First-principles data

We ran r2SCAN+rVV10 on the (100) facet of monoclinic Al₃As₂P (space group C2) (17.8 Å film) and found that its surface energy γ is 1.1 J/m².

We ran r2SCAN+rVV10 on the (100) facet of tetragonal VW₈ (space group I4/mmm) (4.7 Å film) and found that its surface energy γ is 4.6 J/m².

We ran PBEsol on the (010) facet of monoclinic Bi₃PS₃ (space group P2₁/m) (6.1 Å film) and found that its surface energy γ is 0.6 J/m².

We ran r2SCAN+SOC on the (110) facet of tetragonal Ga₅La₄Y (space group P4/mmm) (10.3 Å film) and found that its surface energy γ is 0.9 J/m².